Calculated properties

Q: What does r²SCAN give for a (110)-oriented rock salt RbF surface (outermost layer RbF, subsurface RbF)?
A: The E − E_VBM of occupied surface states is 0.54 eV and the direction-averaged surface stress (tensile positive) is 0.3 N/m.

Task: estimate the r²SCAN result for a (11-20)-oriented hexagonal SnCuY3S7 surface (P63) (outermost layer a half-occupied layer of Cu2Sn2S2, subsurface YS2, from the bulk band edges).
Answer: valence band maximum below the vacuum level 5.98 eV

Task: estimate the r2SCAN with HSE06 band edges result for antimony at the tin position (Sb_Sn) in orthorhombic SnSrS3 (Pnma).
Answer: unpaired electron count at charge +1 0.00, unpaired electron count at charge 0 1 and unpaired electron count at charge -1 0.00

Q: What does r2SCAN+rVV10 give for the (102) surface of Mg2HgZnSe4 (I-42m) (ending in Mg2HgZnSe4 over Mg2HgZnSe4, from the bulk band edges)?
A: The valence band maximum below the vacuum level is 6.19 eV.

Task: estimate the r2SCAN with HSE06 band edges result for a missing oxygen atom (V_O) in schafarzikite-type MgSb2O4 (Wyckoff site 8h, x = 0.13, y = 0.4, z = 0, growth conditions giving the lowest defect formation energy) (remark: further charges may be stable).
Answer: defect formation energy at the valence band maximum (q = +2) -1.73 eV, defect formation energy at the valence band maximum (q = +1) 0.17 eV and defect formation energy at the valence band maximum (q = 0) 2.08 eV

Q: What does r²SCAN give for a (001)-oriented tetragonal Zn2AuCa5 surface (I4/mcm) (outermost layer a half-occupied layer of Au, subsurface 2 Ca)?
A: The work function φ is 3.04 eV.

Task: estimate the r2SCAN+rVV10 with HSE06 band edges result for Ca vacancy in Ca8AsP3I4 (R-3m) (site 6c at 0 0 0.27, in the growth that favours it most).
Answer: defect formation energy at the valence band maximum (q = -1) 3.40 eV and defect formation energy at the valence band maximum (q = -2) 4.51 eV

Task: estimate the HSE result for a (201)-oriented tetragonal Ca2SiB2O7 surface (P-421m) (outermost layer 2 O, subsurface O, from the bulk band edges).
Answer: valence band maximum below the vacuum level 7.71 eV

Task: estimate the r2SCAN+rVV10 result for a (10-11)-oriented rhombohedral TaCu3Te3Se surface (R3m) (outermost layer a half-occupied layer of Cu, subsurface 2 Te, from the bulk band edges).
Answer: valence band maximum below the vacuum level 4.34 eV

Q: What does r2SCAN+U give for the (20-1) surface of Ba3Zr2MoO9 (C2/m) (ending in Zr2MoO6 over Ba3O3, from the bulk band edges)?
A: The EA is 3.34 eV.

Q: What does r²SCAN give for a (111)-oriented spinel Cr2CuSe4 surface (outermost layer a half-occupied layer of Cr, subsurface Cu)?
A: The outward displacement of the outermost Cr atoms relative to the slab centre is -0.29 Å.

Q: What does r2SCAN with HSE06 band edges give for zirconium at the yttrium position (Zr_Y) in rhombohedral WY6O12 (R-3) (remark: further charges may be stable)?
A: The trap level E_t − E_v (0/+) is 3.37 eV and the donor ionization energy (0/+) is 1.16 eV.

Q: What does r²SCAN give for the (001) surface of Bi3NbO7 (P-1) (ending in half a plane of Bi over O, Bi and O, from the bulk band edges)?
A: The valence band maximum below the vacuum level is 5.24 eV.

Task: estimate the r²SCAN result for a neutral missing hafnium atom (V_Hf) in triclinic Hf3CeO8 (P1) (under Hf-rich growth conditions, 1a site at x = 0.48, y = 0.51, z = 0.95).
Answer: change in net magnetic moment 0.0 Bohr magnetons

Task: estimate the r2SCAN with HSE06 band edges result for magnesium at the lutetium position (Mg_Lu) in monoclinic Y3LuO6 (C2) (Wyck. 4c, x/a = 0.25, y/b = 0.28, z/c = 0.22).
Answer: zero-phonon line energy E_ZPL for capture of an electron by the defect with charge 0 4.41 eV, lattice relaxation energy for electron capture by the 0 charge state 1.04 eV, mean phonon energy ħω for electron capture at q = 0 50 meV, lower bound on the Huang–Rhys factor S for electron capture in charge state 0 20.9, classical nonradiative multiphonon (NMP) barrier for electron capture in charge state 0 2.71 eV and PL peak position for radiative electron capture by the 0 charge state 3.36 eV

Q: What does HSE give for the fluorine-vacancy pair (F_O–V_O) in monoclinic ordered Hf0.5Zr0.5O2 (Pc) (alloy with ordered site occupancy)?
A: The total magnetic moment in charge state +3 is 0 Bohr magnetons, the total magnetic moment in charge state +2 is 1 Bohr magnetons, the total magnetic moment in charge state +1 is 0 Bohr magnetons, the total magnetic moment in charge state 0 is 1 Bohr magnetons and the total magnetic moment in charge state -3 is 0 Bohr magnetons.

Q: What does r²SCAN give for a (001)-oriented tetragonal AuHf surface (P4/nmm) (outermost layer Au, subsurface Hf)?
A: The outward displacement of the outermost Au atoms relative to the slab centre is 0.01 Å.

Task: estimate the HSE result for the (110) surface of ZnBe3O4 (I-42m) (ending in ZnBeO2 over O, from the bulk band edges).
Answer: EA 0.56 eV

Q: What does r²SCAN give for a (112)-oriented D022-Ga3Ti surface (I4/mmm) (outermost layer Ga3Ti, subsurface Ga3Ti)?
A: The work function φ is 4.14 eV.

Task: estimate the r2SCAN+rVV10 result for Y2NBr2Cl (C2/m).
Answer: d_NN(Y–N) 2.23 Å, d_NN(Y–Cl) 2.74 Å and d_NN(Y–Br) 2.88 Å

Task: estimate the r2SCAN with HSE06 band edges result for phosphorus in an interstitial position (P_i) in zinc blende Ge0.5Si0.5.
Answer: spectral width of the emission at T = 300 K (h⁺ capture, initial q = -1) 0.19 eV

Q: What does r2SCAN+U give for a (001)-oriented orthorhombic CsCoCl3·2H2O surface (Pcca) (outermost layer 2 H, subsurface 2 Cl, from the bulk band edges)?
A: The valence band maximum below the vacuum level is 6.27 eV.

Task: estimate the r²SCAN result for a (0001)-oriented NiAs-type BiPt surface (P63/mmc) (outermost layer a half-occupied layer of Bi, subsurface Pt).
Answer: work function φ 4.46 eV

Q: What does r2SCAN with HSE06 band edges give for barium at the tin position (Ba_Sn) in rutile SnO2 (remark: further charges may be stable)?
A: The spectral width of the emission at T = 300 K (h⁺ capture, initial q = -2) is 0.42 eV.